Computed values

1. GaN₂Y [P4̄m2, no. 115]: GGA-PBEsol energy of formation -0.9 eV/atom
2. Pb₃Se₄Sr [Pm3̄m, no. 221]: GGA-PBEsol energy of formation -0.9 eV/atom
3. AuIn₂ [Fm3̄m, no. 225]: GGA-PBEsol energy of formation -0.3 eV/atom; vs measured: formation enthalpy -18 kcal/mol (298.15 K)
4. Cl₄Cs₃K [Pm3̄m, no. 221]: GGA-PBE energy of formation -2.0 eV/atom
5. Al₂MoN₂Zr₃ [P3m1, no. 156]: WC (remark: doubtful: it includes the strain energy of another functional's geometry) energy of formation -1.0 eV/atom
6. CHfTa [R3m, no. 160]: GGA-PBEsol energy of formation -0.6 eV/atom
7. GaInN₂ [R3m, no. 160]: DFT-LDA energy of formation -0.4 eV/atom
8. TaNbB2 [P4/mmm]: optB88-vdW energy of formation -0.7 eV/atom